Computed values

At the hybrid DFT (HSE06) level, Cd₃PCl₃ [Pm] shows a bulk modulus K of 20 GPa.
According to DFT (r2SCAN), Ti₂Ru [I4/mmm] has a bulk modulus K of 175 GPa.
At the PET-OMat-S (machine-learned potential) level, Si₄Ge₂SnC [Cm] shows a bulk modulus K of 57 GPa.
At the PET-OMat-S (machine-learned potential) level, NiCa₂ [I4/mcm] shows a bulk modulus K of 35 GPa.
According to DFT (PBEsol), SnZr₂ [I4/mmm] has a bulk modulus K of 111 GPa.
According to DFT (PBEsol), CrTaSiC₃ [P3m1] has a bulk modulus K of 209 GPa.
According to MACE-MPA-0 (machine-learned potential), aluminium monoxycarbide [R3̄m] has a bulk modulus K of 182 GPa.
At the MACE-MPA-0 (machine-learned potential) level, Be₂BaAs₂ [I4/mmm] shows a bulk modulus K of 71 GPa.
At the PET-OMat-S (machine-learned potential) level, Al₂InNP₂ [P3m1] shows a bulk modulus K of 88 GPa.
According to DFT (PBEsol), SnAgAu [F4̄3m] has a bulk modulus K of 91 GPa.
At the MACE-MPA-0 (machine-learned potential) level, GaCuSr₂ [R3m] shows a bulk modulus K of 19 GPa.
At the DFT (PBEsol) level, In2TeN [P4/mmm] shows a bulk modulus K of 69 GPa.
At the hybrid DFT (HSE06) level, GaCu₄Sc [F4̄3m] shows a bulk modulus K of 116 GPa.
According to DFT (PBEsol), Al3GaAs2Sb2 [C2] has a bulk modulus K of 62 GPa.
According to DFT (PBEsol), BeCdGe2P4 [I-4] has a bulk modulus K of 81 GPa.
According to PET-OMat-S (machine-learned potential), CuRhIr₂ [P4mm] has a bulk modulus K of 243 GPa.